| Compound | Space group | Case | Functional | Remark | Result |
|---|---|---|---|---|---|
| Nb3Ru5Ir4 intermetallic | Pmmm | - | MACE-MPA-0 (machine-learned potential) | - | average volume per atom 15.2 A^3/atom |
| KTaO2 | P63/mmc | - | RPA@r2SCAN | doubtful: it includes the strain energy of another functional's geometry | heat of formation -2.27 eV/atom |
| In6TeSe2S3 | P3m1 | -3% uniaxial strain along [11-20] | PET-OMat-S+D3(BJ) (machine-learned potential) | - | average volume per atom 28.2 A^3/atom |
| BaLuP2O8 | P-3m1 | -2% biaxial strain in the (0001) plane | HSE03+SOC | - | average volume per atom 15.5 A^3/atom |
| PbFI | - | sheet, +1% uniaxial strain in its plane, at right angles to a shortest lattice vector | LDA (VWN) | - | computed minimum direct band gap 2.591 eV |
| Mg7Cd intermetallic | P-6m2 | - | MACE-MPA-0 (machine-learned potential) | - | K0 38 GPa |
| CCl3F3Si | C2/m | at 3 GPa | r2SCAN+D4 | - | me* 1.58 m0 |
| C14H14Cl2N2O4Pt | C2/c | at 3 GPa | HSE06+D3 | - | computed minimum direct band gap 3.428 eV; direction-averaged hole mass mh (harmonic mean) 3.002 m0 |